Computed values

Compound & Case & Functional & Remark & ¹⁷O quadrupole coupling C_Q (eQV_zz/h) [MHz] \\
\hline
InGaZnO4 quenched into the amorphous state at 3 K ps⁻¹ & O atom (bonded to 1 In, 2 Ga and 1 Zn; 3.43 Å from the defect) at an O vacancy holding one H (charge -1; as H on metal; the missing O was bonded to 1 In, 1 Ga and 2 Zn; nearest metals Zn at 1.6 Å, Zn at 1.9 Å, Ga at 2.2 Å, In at 2.6 Å and Ga at 3.0 Å) & LAK on r²SCAN geometries & such values missed their lab check; a learned potential made the glass; metals trap two of the electrons, and in HSE06 such forms are almost never as stable as charge +1; the sign means little, as η is near 1 & -2.45 \\